DFT results

indium(III) arsenide in No. 156, v$_{\mathrm{As}}^{×}$, in-plane strain: +2% biaxial, plane: (0001), cell size: 36 atoms, μ_In at the In-rich limit by rVV10 (remark: doubtful: it includes the strain energy of another functional's geometry) -> defect formation energy 1.4 eV
dilithium cuprate in No. 71, v$_{\mathrm{Cu}}^{×}$, 25 atoms per supercell, pure elements as reference by MACE-MPA-0 (machine-learned potential) -> defect formation energy 1.5 eV